reaction Al(CH3O)* → Al* + CH3O* on Al-terminated D023-ZrAl3(110) by rev-vdW-DF2 (remark: this method missed its lab check; the barrier may be far too high, as the top wasn't joined to the reactant; no saddle, as the path falls straight to the products) → forward barrier on the proposed reaction coordinate, measured from the adsorbed reactant 0.26 eV
the reaction AlH3(N(CH3)3)* → AlH3* + N(CH3)3* on Mo(110) precovered with 3.6 N(CH3)2 per nm², 1.12 nm² cell by RPBE//rev-vdW-DF2 (remark: the layer rearranges into a higher form than its reference, and a lower one may exist; it may split as it lands; no saddle, and the path may rise further) → forward barrier on the proposed reaction coordinate, measured from the adsorbed reactant 0.77 eV
Al(CH3)2Cl* dissociation to Al(CH3)2* + Cl* on the RuAl(110) surface exposing both Al and Ru by r2SCAN+rVV10//rev-vdW-DF2 (remark: the same calculation in rev-vdW-DF2 missed its lab check; it probably has a faster way to split; no saddle, as the path falls straight to the products; the slab's lower magnetic state isn't used; the top lies below the separated reactants or products) → forward barrier on the proposed reaction coordinate, measured from the adsorbed reactant -0.12 eV, maximum energy along the proposed reaction path, relative to the gas-phase reactant -2.36 eV